Computed values

ωB97X-D3(BJ) gives TS(Rh(CH2CHCH2)(CO)2 + HF → RhH(CH2CHCH2)F(CO)2, gas-phase oxidative addition) (along the singlet reaction coordinate) a F-H distance (breaking bond) of 1.50 Å, a F-H Mayer bond order (breaking bond) of 0.23, a Rh-F distance (forming bond) of 2.17 Å, a Rh-F Mayer bond order (forming bond) of 0.44, a Rh-H distance (forming bond) of 1.56 Å and a Rh-H Mayer bond order (forming bond) of 0.67.